Calculated properties

SnBrCl (Pnma, #62) / r2SCAN+rVV10 / electric field gradient Vzz at Sn -6.95 ×10²¹ V/m² / EFG asymmetry parameter η at the Sn site 0.56 / electric field gradient Vzz at Br -20.9 ×10²¹ V/m² / EFG asymmetry parameter η at the Br site 0.24 / modulus of the bromine nuclear quadrupole coupling e²Qq/h 156 MHz / Br NQR frequency ν_NQR (highest line) 78.8 MHz
C20H24N2O10 (P-1) / r2SCAN+rVV10 / per-atom electron population of the occupied N(2p) states 3.7 / barycentre of the filled part of the N 2p band referenced to the valence band edge Ev -7.38 eV
Pa9O2N14 (P-3, #147) / DFT (r2SCAN) / ΔEf -2.15 eV per atom
Sr3Mg2Ag4 (C2/m, #12) / DFT (r2SCAN) / average partial charge on strontium by Bader partitioning 1.30 e / average partial charge on magnesium by Bader partitioning 1.08 e / average partial charge on silver by Bader partitioning -1.52 e